formula; space group; case; functional; result
PdCuAl2; Fm-3m; -; r²SCAN; "shear modulus 53 GPa; Young's modulus 143 GPa"
MgZn2S3; Cmc21; (100) surface; RPBE; adsorption energy of H by RPBE 1.84 eV